[r2SCAN with spin–orbit coupling] monoclinic Sr₆TeSe₅ (C2/m), conduction-band electrons: maximum S²σ/τ at 300 K = 10 ×10¹⁰ W/(m K² s), maximum S²σ/τ at 600 K = 27 ×10¹⁰ W/(m K² s), maximum S²σ/τ at 900 K = 46 ×10¹⁰ W/(m K² s)
[HSE06 with spin–orbit coupling] GaS (R-3m), electrons: (PF/τ)_max (600 K, abs(S) ≥ 100 μV/K) = 40 ×10¹⁰ W/(m K² s)
[HSE06 with spin–orbit coupling] rhombohedral RbLuSe₂ (R3̄m), conduction-band electrons: maximum S²σ/τ at 300 K = 12 ×10¹⁰ W/(m K² s), maximum S²σ/τ at 600 K = 34 ×10¹⁰ W/(m K² s), maximum S²σ/τ at 900 K = 60 ×10¹⁰ W/(m K² s)
[r2SCAN with spin–orbit coupling] ZnSnTeO6 (P321), holes (remark: The holes are so heavy that they may hop rather than move in bands, which the calculation assumes): maximum S²σ/τ at 300 K = 14 ×10¹⁰ W/(m K² s), maximum S²σ/τ at 600 K = 16 ×10¹⁰ W/(m K² s), maximum S²σ/τ at 900 K = 15 ×10¹⁰ W/(m K² s)
[HSE06 with spin–orbit coupling] tetragonal Zn₂SiSe₄ (I4̄2m), conduction-band electrons: (PF/τ)_max (300 K, abs(S) ≥ 100 μV/K) = 2.0 ×10¹⁰ W/(m K² s), (PF/τ)_max (600 K, abs(S) ≥ 100 μV/K) = 5.7 ×10¹⁰ W/(m K² s)
[r2SCAN with spin–orbit coupling] monoclinic Ag₂CdSiSeS₃ (Cm), conduction-band electrons: maximum S²σ/τ at 300 K = 1.8 ×10¹⁰ W/(m K² s), maximum S²σ/τ at 600 K = 4.9 ×10¹⁰ W/(m K² s), maximum S²σ/τ at 900 K = 8.7 ×10¹⁰ W/(m K² s)
[r2SCAN with spin–orbit coupling] tetragonal MgGaAlSe₄ (I4̄), hole transport: maximum S²σ/τ at 300 K = 17 ×10¹⁰ W/(m K² s), maximum S²σ/τ at 600 K = 35 ×10¹⁰ W/(m K² s), maximum S²σ/τ at 900 K = 43 ×10¹⁰ W/(m K² s)
[HSE06 with spin–orbit coupling] hexagonal Bi₂Ge₃O₉ (P6₃/m), conduction-band electrons: (PF/τ)_max (300 K, abs(S) ≥ 100 μV/K) = 11 ×10¹⁰ W/(m K² s)
[HSE06 with spin–orbit coupling] monoclinic Sr₂AlSiP (P2₁/m), conduction-band electrons: maximum S²σ/τ at 300 K = 15 ×10¹⁰ W/(m K² s), maximum S²σ/τ at 600 K = 32 ×10¹⁰ W/(m K² s), maximum S²σ/τ at 900 K = 45 ×10¹⁰ W/(m K² s)
[r2SCAN with spin–orbit coupling] orthorhombic Ca₂TiO₄ (Pnma), hole transport: maximum S²σ/τ at 300 K = 8.9 ×10¹⁰ W/(m K² s), maximum S²σ/τ at 600 K = 12 ×10¹⁰ W/(m K² s), maximum S²σ/τ at 900 K = 14 ×10¹⁰ W/(m K² s)
[HSE06 with spin–orbit coupling] wurtzite beryllium sulphide (P6₃mc), hole transport: maximum S²σ/τ at 300 K = 7.7 ×10¹⁰ W/(m K² s), maximum S²σ/τ at 600 K = 27 ×10¹⁰ W/(m K² s), maximum S²σ/τ at 900 K = 53 ×10¹⁰ W/(m K² s)
[HSE06 with spin–orbit coupling] Sr3SiO5 (P4/ncc), electrons: maximum S²σ/τ at 300 K = 2.6 ×10¹⁰ W/(m K² s), maximum S²σ/τ at 600 K = 8.1 ×10¹⁰ W/(m K² s), maximum S²σ/τ at 900 K = 15 ×10¹⁰ W/(m K² s)